DFT results

* gas-phase reaction WCl3(OiPr)3 → WCl2(OiPr)3 + Cl: PBE0-D3(BJ) W-Cl bond length to the leaving ligand in the reactant 2.390 Å, total Wiberg-Mayer bond index to the leaving ligand 0.66, inverse compliance constant of the breaking bond 145 N/m, Bader charge of the leaving ligand in the reactant -0.59 e, non-ZPE-corrected dissociation energy to fragments in their unrelaxed geometries 397 kJ/mol
* gas-phase reaction WCl2(OiPr)4 → WCl(OiPr)4 + Cl: PBE0-D3(BJ) W-Cl bond length to the leaving ligand in the reactant 2.416 Å, total Wiberg-Mayer bond index to the leaving ligand 0.63, inverse compliance constant of the breaking bond 138 N/m, Bader charge of the leaving ligand in the reactant -0.63 e, non-ZPE-corrected dissociation energy to fragments in their unrelaxed geometries 426 kJ/mol